First-principles data

1. CaAl2SiO6 (P2/c): r²SCAN shifted to the HSE06 gap refractive index at 589 nm (at 50° from a) 1.69, refractive index at 589 nm (along b) 1.70, refractive index at 589 nm (at 35° from c) 1.72; vs experiment: CaAl2SiO6 (clinopyroxene, C2/c): refractive index = 1.71 (at 589 nm, least principal value)
2. Na3MnTi2Se6 (P-1): r²SCAN shifted to the HSE06 gap refractive index at 589 nm (at 29° from a) 2.26, refractive index at 589 nm (at 16° from c) 2.64, refractive index at 589 nm (at 59° from b) 3.41
3. FeCm4OS6 (P63mc): r²SCAN shifted to the HSE06 gap refractive index at 589 nm (across c) 2.64, refractive index at 589 nm (along c) 2.85
4. C10H24Mn2O14 (P-1): r²SCAN+rVV10 shifted to the HSE06 gap refractive index at 589 nm (at 14° from c) 1.49, refractive index at 589 nm (at 30° from b) 1.58, refractive index at 589 nm (at 24° from a) 1.62
5. ZnGeTeO6 (P312): r²SCAN shifted to the HSE06 gap refractive index at 589 nm (across c) 1.98, refractive index at 589 nm (along c) 1.91
6. CsCuUSe3 (Cmcm): r²SCAN+rVV10 shifted to the HSE06 gap refractive index at 589 nm (along a) 2.69, refractive index at 589 nm (along b) 2.30, refractive index at 589 nm (along c) 2.90
7. C18H15FO (Pc): r²SCAN+rVV10 shifted to the HSE06 gap refractive index at 589 nm (at 44° from c) 1.72, refractive index at 589 nm (along b) 1.88, refractive index at 589 nm (at 34° from a) 1.91
8. NdTa3O9 (P2_1/m): r²SCAN shifted to the HSE06 gap refractive index at 589 nm (at 17° from c) 2.11, refractive index at 589 nm (at 20° from a) 2.19, refractive index at 589 nm (along b) 2.22
9. Ba7B4Se13 (C2/c): r²SCAN+rVV10 shifted to the HSE06 gap refractive index at 589 nm (at 40° from c) 2.39, refractive index at 589 nm (at 40° from a) 2.40, refractive index at 589 nm (along b) 2.47
10. Cd2ZnSnF8 (Cmmm): r²SCAN shifted to the HSE06 gap refractive index at 589 nm (along a) 1.72, refractive index at 589 nm (along b) 1.72, refractive index at 589 nm (along c) 1.73
11. molybdenum tetrachloride (MoCl4) (P-31m): r²SCAN+U+rVV10 shifted to the HSE06 gap refractive index at 589 nm (across c) 2.22, refractive index at 589 nm (along c) 2.33
12. Cs3MnO4 (Imm2): r²SCAN+U shifted to the HSE06 gap refractive index at 589 nm (along a) 1.82, refractive index at 589 nm (along b) 1.83, refractive index at 589 nm (along c) 1.83
13. Na2Mg2(C2O4)3·2H2O (P2_1/c): r²SCAN+rVV10 shifted to the HSE06 gap refractive index at 589 nm (at 8° from c) 1.48, refractive index at 589 nm (along b) 1.59, refractive index at 589 nm (nearly perpendicular to the bc plane) 1.61
14. AmCl5 (P-1): r²SCAN+rVV10 shifted to the HSE06 gap refractive index at 589 nm (at 17° from c) 1.83, refractive index at 589 nm (at 43° from a) 1.89, refractive index at 589 nm (at 41° from b) 2.35
15. Mn2VBr6 (C2/m): r²SCAN+U+rVV10 shifted to the HSE06 gap refractive index at 589 nm (at 35° from c) 1.96, refractive index at 589 nm (along b) 2.03, refractive index at 589 nm (at 48° from a) 2.03
16. Na2CeF6 (P321): r²SCAN shifted to the HSE06 gap refractive index at 589 nm (across c) 1.65, refractive index at 589 nm (along c) 1.64
17. K3YNp2Te6 (C2/m): r²SCAN+rVV10 shifted to the HSE06 gap refractive index at 589 nm (nearly perpendicular to the ab plane) 2.63, refractive index at 589 nm (at 30° from a) 2.98, refractive index at 589 nm (at 30° from b) 3.64
18. LaScGe2O7 (C2): r²SCAN shifted to the HSE06 gap refractive index at 589 nm (at 12° from c) 1.82, refractive index at 589 nm (along b) 1.86, refractive index at 589 nm (at 22° from a) 1.88
19. LiNi(SO4)F (P-1): r²SCAN+U shifted to the HSE06 gap refractive index at 589 nm (at 22° from c) 1.62, refractive index at 589 nm (at 54° from a) 1.64, refractive index at 589 nm (at 38° from b) 1.65
20. CsHSi2O5 (Pnma): r²SCAN shifted to the HSE06 gap refractive index at 589 nm (along a) 1.53, refractive index at 589 nm (along b) 1.53, refractive index at 589 nm (along c) 1.56
21. RbAuPo2 (P4/mbm): r²SCAN+rVV10 shifted to the HSE06 gap refractive index at 589 nm (across c) 4.36, refractive index at 589 nm (along c) 2.33
22. Y2MgMnO6 (P2_1/c): r²SCAN+U shifted to the HSE06 gap refractive index at 589 nm (at 18° from c) 2.14, refractive index at 589 nm (at 17° from a) 2.18, refractive index at 589 nm (along b) 2.18
23. Rb2CaZrSe4 (P2/m): r²SCAN+rVV10 shifted to the HSE06 gap refractive index at 589 nm (at 40° from c) 2.49, refractive index at 589 nm (along b) 2.76, refractive index at 589 nm (at 24° from a) 2.81
24. La2Te2S (Ibam): r²SCAN+rVV10 shifted to the HSE06 gap refractive index at 589 nm (along a) 3.03, refractive index at 589 nm (along b) 3.43, refractive index at 589 nm (along c) 3.16